{"formula": "the reaction MoCp(CO)(NO)* → Mo(CO)(NO)* + (Cp)* on Mo(321)", "xc": "RPBE//rev-vdW-DF2", "remark": "this method puts whole depositions too far uphill", "reaction energy (each species adsorbed separately) [eV]": -0.91}
{"formula": "step in which adsorbed CH2C(CH)CH2 and adsorbed O react to give adsorbed CH2C(C)CH2 and adsorbed OH on Ru(10-15)", "xc": "rev-vdW-DF2", "remark": "not checked against measurements", "reaction energy (each species adsorbed separately) [eV]": -0.37}